Simulation summary

1. MgSnIBr5, freestanding sheet: LDA (remark: doubtful) IP 7.04 eV
2. In6P5As [Cm]: PBEsol bulk modulus K 66 GPa
3. monoclinic Zn4S3Se (010) [Cm, #8], film thickness 3.9 Å: LDA EA 3.33 eV
4. rock-salt HfN [Fm-3m, #225]: PET-OMat-S (machine-learned potential) bulk modulus K 255 GPa; vs experiment: bulk modulus = 306 GPa (rock salt)